Computed values

- cyclo-CH$_{2}$CH$_{2}$CH$_{2}$CHCHCH adsorbed on Ru(10$\bar{1}$1): RPBE//rev-vdW-DF2 (remark: the same calculation in rev-vdW-DF2 missed its lab check) E$_{f}$ (vs. CH$_{4}$(g), H$_{2}$(g)) 6.16 eV